{"compound": "hexagonal N", "space_group": "P6_3/mmc", "system": "under biaxial strain of -1% in the (0001) plane", "method": "HSE06+D3", "remark": "doubtful", "hole eff. mass (directional harmonic avg.) [m_e]": 3.324}
{"compound": "tetragonal TaCo2In", "space_group": "P4/mmm", "method": "DFT (PBEsol)", "density of electronic states g(E) within roughly 0.2 eV on either side of the Fermi level [states/eV per atom]": 0.806, "average band velocity magnitude at EF [10⁵ m/s]": 2.369, "degree of spin polarisation around EF [%]": -33.13, "largest on-site spin moment [μ_B]": 0.620}